{"formula": "aqueous equilibrium [HfCl2(H2O)5]²⁺ + Cl⁻ ⇌ [HfCl3(H2O)5]⁺", "xc": "LC-ωPBE-D3(BJ)/SMD//B3LYP-D4 with no outer waters", "remark": "the same calculation in ωB97M-V/SMD missed its lab check; the method's mean absolute error on like measurements is 8.8 log units", "log10 of the association constant at 25 °C": 6.8}
{"formula": "reaction [Ga(HO2)2(H2O)4]⁺ + HO2⁻ ⇌ [Ga(HO2)3(H2O)2] + 2 H2O in aqueous solution", "case": "ligand, in any protonation state: peroxide", "xc": "r²SCAN-D4/SMD//B3LYP-D4 with no outer waters", "remark": "the same calculation in ωB97M-V/SMD missed its lab check; the method's mean absolute error on like measurements is 8.8 log units", "log10 of the association constant at 25 °C": 16.4}